{"compound": "a-SiO2 surface at a coverage of 4.1 OH/nm²", "system": "band of the bend of OH bonded to Si (mixed with the motion of the slab's own bonds; the lower in wavenumber of 2 such; one mode per cell) at the reacting site before the step O-H* + Si2Cl6 → O-Si(SiCl3)Cl2* + HCl (SiCl3 = trichlorosilyl), in-plane cell area of 1.5 nm²", "method": "r²SCAN+rVV10", "remark": "such values missed their lab check in r2SCAN+rVV10; one small patch, and a learned potential made the glass; less sure, as it couples to atoms that were held", "harmonic vibrational frequency [cm^-1]": 830}